Within HSE06, Hf on Al's site next to S on N's site in wurtzite AlN [P63mc] (charge +1, spin 1/2, about Cs symmetry, nucleus: Al with 3 N at 1.85 to 1.86 Å and 1 S at 2.21 Å, 3.75 Å from the atom with the most spin, mean of 2 alike) (remark: the isotropic part lacks core polarization) is found to have a ²⁷Al principal hyperfine constant Aii (smallest in magnitude) of 7.93 MHz, an intermediate-magnitude principal value of the ²⁷Al hyperfine tensor of 8.31 MHz and a largest-magnitude principal component of A(²⁷Al) of 11.5 MHz.

C on Al's site next to Cl on O's site in α-Al2O3 [R-3c] (charge +1, spin 1/2, about C1 symmetry, nucleus: Al with 6 O at 1.85 to 2.17 Å, 2.8 Å from the atom with the most spin) was studied in HSE06 (remark: the isotropic part lacks core polarization), where its ²⁷Al principal hyperfine constant Aii (smallest in magnitude) equals 10.3 MHz, its intermediate-magnitude principal value of the ²⁷Al hyperfine tensor equals 10.6 MHz and its largest-magnitude principal component of A(²⁷Al) equals 14.1 MHz.